DFT results

[r²SCAN, of the electrons alone, at long wavelengths] K2NaS3C3N3 (R3, no. 146): refractive index = 1.584, birefringence = 0.150